{"compound": "In2NOTi6", "space_group": "Fm-3m, no. 225", "method": "TASK", "mean density of states in a window of roughly ±0.4 eV centred on EF [states/eV per atom]": 0.594, "spin polarization around the Fermi energy [%]": 37.48, "maximum site-projected spin moment [μ_B]": 1.040}
{"compound": "B4HfTi", "space_group": "P6/mmm, no. 191", "system": "m/n superlattice, m = 1, n = 1", "method": "OFR2", "remark": "doubtful: the average over energy may be far from the value at the Fermi level itself, and can even change the other way", "mean density of states in a window of roughly ±0.4 eV centred on EF [states/eV per atom]": 0.127}
{"compound": "AgC4N4Pd", "space_group": "Cmcm, no. 63", "method": "r²SCAN+rVV10", "mean density of states in a window of roughly ±0.4 eV centred on EF [states/eV per atom]": 0.267}
{"compound": "AgAuCa2Co2Ge4", "space_group": "C222, no. 21", "method": "LDA", "remark": "not the ground state", "mean density of states in a window of roughly ±0.4 eV centred on EF [states/eV per atom]": 0.710, "spin polarization around the Fermi energy [%]": -20.82, "maximum site-projected spin moment [μ_B]": 0.826}
{"compound": "SrZn2GeSi", "space_group": "Fmm2", "method": "r²SCAN+SOC", "mean density of states in a window of roughly ±0.4 eV centred on EF [states/eV per atom]": 0.174}
{"compound": "Mg4P6Sb12S", "space_group": "I-43m", "method": "LDA", "mean density of states in a window of roughly ±0.4 eV centred on EF [states/eV per atom]": 0.419}
{"compound": "Ge8TaV2W", "space_group": "P-1, no. 2", "method": "r2SCAN", "mean density of states in a window of roughly ±0.4 eV centred on EF [states/eV per atom]": 0.340, "maximum zone-centre vibrational frequency of the computational cell [cm^-1]": 266.5, "mixing enthalpy with respect to C2/m VTaGe4 and C2/m VWGe4 [meV/atom]": -1.115}
{"compound": "Ag2Ca4IrN2Rh", "space_group": "I4/mmm, no. 139", "method": "SOGGA11", "mean density of states in a window of roughly ±0.4 eV centred on EF [states/eV per atom]": 0.396, "maximum zone-centre vibrational frequency of the computational cell [cm^-1]": 868.1}
{"compound": "Ta3Sn", "space_group": "Pm-3n", "method": "mBEEF", "mean density of states in a window of roughly ±0.4 eV centred on EF [states/eV per atom]": 0.988}
{"compound": "HfSnZrSe5Te", "space_group": "Cm", "method": "rev-vdW-DF2", "mean density of states in a window of roughly ±0.4 eV centred on EF [states/eV per atom]": 0.222}
{"compound": "LaCu2Hg2", "space_group": "Fmmm", "method": "PBEsol", "mean density of states in a window of roughly ±0.4 eV centred on EF [states/eV per atom]": 0.611, "maximum zone-centre vibrational frequency of the computational cell [cm^-1]": 238.8}
{"compound": "ScZn2", "space_group": "P-62m, no. 189", "method": "LDA", "mean density of states in a window of roughly ±0.4 eV centred on EF [states/eV per atom]": 0.566}
{"compound": "GeHfSi3Ti", "space_group": "C2, no. 5", "method": "PBEsol", "mean density of states in a window of roughly ±0.4 eV centred on EF [states/eV per atom]": 0.341}
{"compound": "Al2AsIn2N3", "space_group": "Pm, no. 6", "method": "r2SCAN", "mean density of states in a window of roughly ±0.4 eV centred on EF [states/eV per atom]": 0.117}
{"compound": "Co8GeSi", "space_group": "P4/m, no. 83", "method": "HSE06", "mean density of states in a window of roughly ±0.4 eV centred on EF [states/eV per atom]": 0.247, "spin polarization around the Fermi energy [%]": -1.02, "maximum site-projected spin moment [μ_B]": 1.838, "mixing enthalpy with respect to I4/m Co4Si and I4/m Co4Ge [meV/atom]": 0.295}
{"compound": "Sc4HfTiIn6", "space_group": "I4/mmm", "method": "WC", "mean density of states in a window of roughly ±0.4 eV centred on EF [states/eV per atom]": 0.901, "maximum site-projected spin moment [μ_B]": 0.001}